DFT results

According to r2SCAN+rVV10, HgIn2Te4 in I-42m has a formation energy per atom of -0.38 eV per atom.